DFT results

formula  symmetry  system  theory  remark  result
silicon carbodiimide nitride  Aea2, no. 41  In-on-Si substitution (In_Si)  G0W0 from r2SCAN + r2SCAN relaxation energies  an unsure finite-size correction; the carriers may be the host's own; a charge may not be stable; the host's gap may be too narrow; not converged with the cell's size; not checked against measurements  (3−/1−) thermodynamic transition level above the valence band edge 5.96 eV
antiparallel PtS2 homobilayer with the stacking sequence AbC AcB  -  under 4 GPa of vertical compressive stress, atomic planes lettered upward, capitals mark anions  optB86b-vdW  not checked against measurements; sensitive to the choice of valence shells  van der Waals gap (distance between facing atomic planes) 2.454 Å
Cu  Fm-3m  free-standing 0.62 nm thick (111) film, 3 atomic layers  RPBE on rescaled r2SCAN geometries  -  density of states at the Fermi level 0.355 states/(eV atom)
w-GaN:Gd with Gd at 8.33% of cation sites  -  uniform switching path through layered-hexagonal, (0001) film, ε_biax = +3%, one quasirandom Ga44Gd4N48 cell  HSE06 on r2SCAN+rVV10 geometries  not checked against measurements  energy barrier for polarization reversal 389.9 meV per formula unit
NaIrO3  Cmcm  r2SCAN structure, axes a < c < b  r2SCAN + spin-orbit coupling  -  ρλ along the a axis at constant λ 11.2 ×10⁻¹⁶ Ω m²; b-axis ρ₀λ figure of merit in the constant-mean-free-path approximation 968 ×10⁻¹⁶ Ω m²; ρλ along the c axis at constant λ 22.5 ×10⁻¹⁶ Ω m²; resistivity scaling figure of merit ρλ (constant-λ approximation, from orientation-averaged σ) 22.2 ×10⁻¹⁶ Ω m²
imidazole adsorbed on amorphous Si3N4 with 4.3 NH2 and 4.3 NH per nm²  -  coverage 0.86 per nm², intact  HSE06-D3//r2SCAN+rVV10  not checked against measurements; one small patch, and a learned potential made the glass; the surface is metastable, as it has a lower form  binding energy to the surface (negative if bound) -1.03 eV
gaseous bis(trimethylsilyl)tellurium (Te(SiMe3)2)  -  Si atom (bonded to 3 C and Te; one of 2 alike), free molecule  RPBE ΔSCF on r2SCAN+rVV10 geometries  its lab check passed, but lacked some of these elements  Si 2p3/2 core ionization energy (vacuum-level reference, calibrated using one measured peak) 105.79 eV; Si 2p3/2 binding energy shift relative to Si bonded to 4 H in gas-phase SiH4 -1.31 eV
hydrogen interstitial (H_i) in amorphous In-Ga oxide with In:Ga = 1:2  -  mean value over the sites  HISS + transition-state theory with r2SCAN prefactors  a learned potential made the glass; not checked against measurements  log10 of the proton hop rate (s⁻¹) to another O, lowest-barrier hop, charge state +1, 100 °C 2.8; log10 of the proton hop rate (s⁻¹) to another O, lowest-barrier hop, charge state +1, 250 °C 5.4; log10 of the proton hop rate (s⁻¹) to another O, lowest-barrier hop, charge state +1, 400 °C 7.1
HfO2 on Si(110) with an interfacial SiO2 layer  -  mean line of the regular O atoms inside the amorphous SiO2 on the channel's lower face in a stack  HSE06 ΔSCF  one small model of the interface; includes this model's interface dipole  depth of the O 1s core level below the Si valence band maximum, calibrated using one measured XPS peak 531.76 eV
an extra Cu atom in organosilicate glass (SiCOH) with one methyl group to each Si  -  charge 0, mean over cells  PBEsol on r2SCAN geometries  not checked against measurements; the glass is a bond-switching model; charge or spin leaves the guest in some cells; a lower path may be missing  activation barrier for moving 10 Å from the ground-state site 1.66 eV
pyrrole adsorbed on α-cristobalite SiO2(101) with 2.4 OSiMe3 and 2.4 OH per nm²  -  undissociated, 0.61 molecules/nm²  rev-vdW-DF2//r2SCAN+rVV10  not checked against measurements; one of several forms of this termination  binding energy to the surface (negative if bound) -0.58 eV
removal of one iodine atom from an isolated SiH2ClI molecule to leave SiH2Cl  -  -  ωB97M-V//ωB97X-D3(BJ)  not checked against measurements  BDE at 0 K 3.14 eV
cobalt aluminide  Pm-3m, no. 221  isolated [110] wire in vacuum, 0.85 nm in diameter,, 20-atom Al10Co10 repeat unit  PBEsol  this method missed its lab check on elements' work functions  work function 4.37 eV
H-transfer step from adsorbed CH3CCCCH2 to the Mo(110) surface, CH3CCCCH2* → CH3CCCCH* + H*  -  -  RPBE//rev-vdW-DF2  not checked against measurements  energy of reaction with all species adsorbed separately -0.56 eV
the gas-phase dissociative ionization e⁻ + In(dmae) → In + dmae⁺ (rearranged) + 2 e⁻  -  dmae: 2-dimethylaminoethoxo  r2SCAN-D4//ωB97X-D3(BJ)  not checked against measurements  0 K thermochemical threshold energy 8.77 eV
thermal ALD of Rh on Rh(211) from Rh(CH2CHCH2)3, then O2  -  doses: 10 Pa for 2 s then 100 Pa for 10 s, with 5 s purges  a mean-field microkinetic model on RPBE//rev-vdW-DF2 (worse than guessing on published processes)  this model missed its lab check; every site acts as a step edge in the model; the precursor already loosens a ligand as it lands; the model has no sink for the precursor's carbon, so any that stays limits growth; saturation is unsure, as dense layers rebuild the surface; self-limited growth  net number of Rh atoms deposited per unit area per cycle at 200 °C 0.31 atoms/nm²; net number of Rh atoms deposited per unit area per cycle at 300 °C 1.8 atoms/nm²
bare W(110)  -  inhibitor layer of 2,2,6,6-tetramethyl-3,5-heptanedione (enol) (bound by Hthd → C11H19O2* + ½ H2), 1.48 nm² cell  rev-vdW-DF2//r2SCAN+rVV10  r2SCAN+rVV10 missed its lab check on layers' densities and losses; this form may be reached only by further steps  θ_sat, until sites run out or further molecules gain over 2.0 eV less than the first 1.3 molecules per nm²
baddeleyite-type hafnium oxide  -  defect pair of a H interstitial and a Ti-on-Hf substitution (H_i–Ti_Hf), energetically preferred configuration in each charge state  DD-r2SCAN  the pair may not be bound; not checked against measurements  (2−/0) thermodynamic transition level above the valence band edge 4.87 eV; pressure coefficient of the (0/-2) transition level relative to the valence band maximum 20 meV/GPa; pressure coefficient of the (0/-2) transition level relative to the conduction band, as depth below the CBM -12 meV/GPa
single hafnium adatom on suspended monolayer InSe without defects  -  adatom binding site, substrate supercell of 64 atoms  r2SCAN+rVV10  -  E_HOMO vs. vacuum level on the side with the atom -5.50 eV; lowest unoccupied eigenvalue aligned to the electrostatic vacuum potential on the atom's side -4.20 eV
aqueous-phase HF attack on a Ge(GeH3)2(OH)–H cluster representing germanium with cleavage of the Ge–H bond  -  microsolvated by 3 additional H2O, c(etchant) = 1 mol/L, direct path without an adduct  ωB97M-V/SMD//B3LYP-D4  this method missed its lab check; ωB97M-V's barriers for Ge and SiGe are far above those from measured etch rates  Δ‡G at 25 °C (greatest increase from the reactants or any preceding local minimum) 125.9 kJ mol⁻¹; log10 of the pseudo-first-order Eyring rate constant per bond in s⁻¹ at 25 °C and 1 mol/L etchant -9.3; log_10 of the second-order transition-state theory rate constant per bond in M⁻¹ s⁻¹ (25 °C, dilute limit) -9.3
vanadium nitride  P-6m2, no. 187  Co-on-vanadium substitution (Co_V)  optB86b-vdW on r2SCAN geometries  not checked against measurements  heat of solution of cobalt (references: bulk Co and bulk V) 3.48 eV
amorphous multicomponent oxide with In, Ga and Zn cations in a mole ratio of 1:3:6  -  O atom (bonded to 1 Ga and 2 Zn; 2.64 Å from the defect) at interstitial H (charge +1; as a hydroxyl; nearest metals Ga at 2.4 Å, Zn at 2.6 Å, Zn at 2.7 Å, Zn at 2.8 Å and Ga at 3.2 Å)  r2SCAN  not checked against measurements; a learned potential made the glass; without the cell's charged background, about 0.2 eV higher per unit of positive charge; with the core hole its sign may differ  initial-state oxygen 1s core-electron binding energy minus its mean value in the film without defects 0.39 eV; initial-state ΔBE(O 1s) vs. the same atom without the defect 0.48 eV
germanium-doped Hf0.5Zr0.5O2 in the polar Pca2_1 phase, Ge on 6.25% of cation sites  -  film orientation (001), -3% biaxial strain, Hf15Zr15Ge2O64 simulation cell, one quasi-random structure  r2SCAN  not checked against measurements  average clamped static dielectric constant 21.2; static relative permittivity εr along the film normal at constant strain 23.4; average high-frequency dielectric constant ε∞ 4.87; static dielectric constant along the long a axis at fixed strain 18.9; clamped static relative permittivity along b 21.4; clamped static relative permittivity along the polar axis c 23.4
vdW bilayer of InSe with zero twist angle and AbbA BccB stacking  -  anion sites in capitals, lowest plane first, at a biaxial strain of -4%  optB86b-vdW  not checked against measurements  VBM energy with the top-side vacuum level set to zero -6.042 eV; CBM vs. vacuum (top surface) -4.403 eV